Computed values

[RPBE//rev-vdW-DF2] Rh(C2H4)Cp adsorbed on Rh(111) (remark: the same calculation in rev-vdW-DF2 missed its lab check): formation energy relative to Rh(s), CH4(g) and H2(g) = 8.94 eV
[optB88-vdW//r2SCAN+rVV10] bare Ru(0001), reaction Ru(chd)(CO)3 → C9H7O3Ru* + H* (by C-H scission; Ru(chd)(CO)3 = tricarbonyl(1,3-cyclohexadiene)ruthenium) at a full inhibitor layer of butanethiol (bound by BuSH → C4H9S* + ½ H2; 5.7 per nm²), less one molecule per cell,, 1.57 nm² cell (remark: not checked against measurements; a product has no bond to the surface, and might desorb): reaction energy before product desorption, relative to the separated reactants = 0.34 eV